Calculations on Ga2AlP3 (P3m1, #156) (-1% equibiaxial strain in (11-20)) with DFT-PBE yield a total energy per atom referenced to zero strain of 2.393 meV per atom and a mean biaxial stress (tension positive) of -1.763 GPa.

With vdW-DF, we obtain for TaMo3S8 (Imm2) (+1% uniaxial strain along [001], other dimensions held) a total energy per atom referenced to zero strain of 1.101 meV per atom and a stress along the uniaxial loading direction (positive for tension) of 1.752 GPa.

Calculations on CdAgPO4 (Cmcm) (-1.5% biaxial strain in the (001) plane) with DFT-PBE yield a total energy per atom referenced to zero strain of 2.705 meV per atom and a mean biaxial stress (tension positive) of -2.210 GPa.

Calculations on Ni2Si (Pnma) (+1.5% biaxial strain in the (001) plane) with PET-MAD-S 1.6 (machine-learned potential) yield a total energy per atom referenced to zero strain of 4.290 meV per atom and a mean biaxial stress (tension positive) of 4.210 GPa.

Calculations on Pt2Al9 (P2_1/c, #14) (+1.5% equibiaxial strain in (001)) with DFT-PBEsol (remark: doubtful) yield a total energy per atom referenced to zero strain of 5.370 meV per atom.

With PET-MAD-S 1.6 (machine-learned potential), we obtain for Cd3TeO6 (P21/c) (-1.5% biaxial strain in the (010) plane) a total energy per atom referenced to zero strain of 3.746 meV per atom and a mean biaxial stress (tension positive) of -3.240 GPa.

Calculations on ordered Zr0.5Ti0.5O2 (Pmma, #51) (-4.5% equibiaxial strain in (001)) with rigid-ion Morse (force field) yield a total energy per atom referenced to zero strain of 66.84 meV per atom and a mean biaxial stress (tension positive) of -18.35 GPa.

Calculations on GeBi4Te7 (P-3m1, #164) (-0.5% equibiaxial strain in (0001)) with GFN1-xTB (tight binding) yield a total energy per atom referenced to zero strain of 0.182 meV per atom and a mean biaxial stress (tension positive) of -0.218 GPa.

Calculations on NaLiMn2O4 (P2) (-2% uniaxial strain along [001]) with SevenNet-0+D3(BJ) (machine-learned potential) yield a total energy per atom referenced to zero strain of 1.783 meV per atom and a stress along the uniaxial loading direction (positive for tension) of -2.798 GPa.

Calculations on Na2WO4 (Fd-3m) (-4.5% uniaxial strain along [111]) with DFT-r2SCAN yield a total energy per atom referenced to zero strain of 6.866 meV per atom and a stress along the uniaxial loading direction (positive for tension) of -3.583 GPa.

With rigid-ion Morse (force field), we obtain for Ba2SrTi3O9 (Cmmm) (+2.4% uniaxial strain along [100], other dimensions held) a total energy per atom referenced to zero strain of 6.629 meV per atom and a stress along the uniaxial loading direction (positive for tension) of 6.857 GPa.

With PBE+D3(BJ), we obtain for Sb2Te3 (R-3m) (+3% biaxial strain in the (0001) plane, other dimensions held) a total energy per atom referenced to zero strain of 16.58 meV per atom and a mean biaxial stress (tension positive) of 2.654 GPa.

With CHGNet 0.3.0 (machine-learned potential), we obtain for TiVSi4 (P2/c, #13) (uniaxially strained by +2% along [100]) a total energy per atom referenced to zero strain of 0.968 meV per atom and a stress along the uniaxial loading direction (positive for tension) of 1.216 GPa.

With DFT-PBE, we obtain for ordered ZnS0.5Se0.5 (R3m, #160) (+1.6% axial strain along [0001] at fixed cross-section) a total energy per atom referenced to zero strain of 1.796 meV per atom and a stress along the uniaxial loading direction (positive for tension) of 1.573 GPa.

With DFT (LDA), we obtain for In3GaSe4 (I-42m) (+0.5% biaxial strain in the (001) plane) a total energy per atom referenced to zero strain of 0.241 meV per atom and a mean biaxial stress (tension positive) of 0.311 GPa.

With DFT-r2SCAN, we obtain for cubic CsPbF3 (Pm-3m) (-1% biaxial strain in the (001) plane) a total energy per atom referenced to zero strain of 2.130 meV per atom and a mean biaxial stress (tension positive) of -1.262 GPa.

With DFT-r2SCAN, we obtain for Cu2S (P4_32_12, #96) (uniaxially strained by -0.5% along [110]) a total energy per atom referenced to zero strain of 0.079 meV per atom and a stress along the uniaxial loading direction (positive for tension) of -0.365 GPa.

With PET-OMat-S (machine-learned potential), we obtain for klockmannite CuSe (P6_3/mmc, #194) (+1.6% equibiaxial strain in (0001)) a total energy per atom referenced to zero strain of 5.750 meV per atom and a mean biaxial stress (tension positive) of 2.727 GPa.

With PET-OMat-S (machine-learned potential), we obtain for an ultrathin sheet of ZrTiSeS3O2 (in-plane εxx = εyy = +2%) a total energy per atom referenced to zero strain of 5.594 meV per atom and a mean in-plane 2D stress (positive = tensile) of 2.010 N/m.

Calculations on ScYAl2O6 (P-3m1, #164) (-3% equibiaxial strain in (0001)) with PET-OMat-S (machine-learned potential) yield a total energy per atom referenced to zero strain of 17.67 meV per atom and a mean biaxial stress (tension positive) of -8.788 GPa.

Calculations on ordered Hf0.5Zr0.5O2 (Pmmn, #59) (-0.8% equibiaxial strain in (001)) with PET-OMat-S (machine-learned potential) yield a total energy per atom referenced to zero strain of 2.537 meV per atom and a mean biaxial stress (tension positive) of -4.518 GPa.

With PET-OMAD-S (machine-learned potential), we obtain for Ba2Cu3O4Cl2 (I4/mmm, #139) (shear strain of +1.5% between the [001] and [100] directions) a total energy per atom referenced to zero strain of 0.173 meV per atom and a shearing stress of 0.205 GPa.

With PET-OMat-S (machine-learned potential), we obtain for In2GaAl3N6 (Cm, #8) (shear strain of +4.5% between the [100] and [010] directions) a total energy per atom referenced to zero strain of 6.526 meV per atom and a shearing stress of 3.729 GPa.

Calculations on ordered Ge0.875Si0.125 (Amm2, #38) (shear strain of +4.5% between the [001] and [100] directions) with PET-OMAD-S (machine-learned potential) yield a total energy per atom referenced to zero strain of 7.294 meV per atom and a shearing stress of 2.306 GPa.

Calculations on CdZnS2 (R3m) (-1% biaxial strain in the (0001) plane) with PET-OMAD-S (machine-learned potential) yield a total energy per atom referenced to zero strain of 1.515 meV per atom and a mean biaxial stress (tension positive) of -1.140 GPa.

Calculations on Cd2V2O7 (C2/m) (-3.6% biaxial strain in the (001) plane) with DFT-PBE yield a total energy per atom referenced to zero strain of 10.39 meV per atom and a mean biaxial stress (tension positive) of -3.080 GPa.

With SevenNet-l3i5 (machine-learned potential), we obtain for hcp Cu (+1.5% equibiaxial strain in (10-10)) a total energy per atom referenced to zero strain of 3.101 meV per atom and a mean biaxial stress (tension positive) of 2.762 GPa.

With PET-OMAD-S (machine-learned potential), we obtain for ordered GaP0.8As0.2 (R3m, #160) (shear strain of +4.5% between the [0001] and [1-100] directions) a total energy per atom referenced to zero strain of 4.919 meV per atom and a shearing stress of 1.657 GPa.

With vdW-DF-cx, we obtain for HfSnS4 (P-3m1) (+2.4% biaxial strain in the (0001) plane, other dimensions held) a total energy per atom referenced to zero strain of 12.62 meV per atom and a mean biaxial stress (tension positive) of 3.594 GPa.

With r2SCAN+D3(BJ)+SOC, we obtain for rock salt MgTe (uniaxially strained by +1% along [111]) a total energy per atom referenced to zero strain of 0.685 meV per atom and a stress along the uniaxial loading direction (positive for tension) of 0.854 GPa.

Calculations on NiTi (P2_1/m, #11) (-3% equibiaxial strain in (010)) with MEAM (force field) (remark: doubtful: it relaxed to a cell whose proportions differ from the given one's by over 8%) yield a total energy per atom referenced to zero strain of 12.62 meV per atom and a mean biaxial stress (tension positive) of -5.009 GPa.

With revPBE, we obtain for rock salt SnTe (-2% equibiaxial strain in (110)) a total energy per atom referenced to zero strain of 6.604 meV per atom and a mean biaxial stress (tension positive) of -1.609 GPa.